r2SCAN+rVV10 run on monoclinic yttrium chromium niobium oxide (YCrNbO7) [P21/c] finished: D_calc = 4.42 g/cm^3, energy above the convex hull of competing phases = 75 meV/atom, atomisation energy per atom = 6.22 eV atom⁻¹
r²SCAN run on monoclinic InGeO [P2/m] finished: D_calc = 5.89 g/cm^3, energy above the convex hull of competing phases = 97 meV/atom, atomisation energy per atom = 3.97 eV atom⁻¹
r²SCAN run on Zn2Au2O3 [R-3m] finished: D_calc = 11.53 g/cm^3, energy above the convex hull of competing phases = 270 meV/atom, atomisation energy per atom = 3.33 eV atom⁻¹, DOS(EF) = 0.60 per eV per atom
r²SCAN run on ScW4B [Pmmn] finished: D_calc = 14.39 g/cm^3, energy above the convex hull of competing phases = 45 meV/atom, atomisation energy per atom = 7.20 eV atom⁻¹, DOS(EF) = 0.40 per eV per atom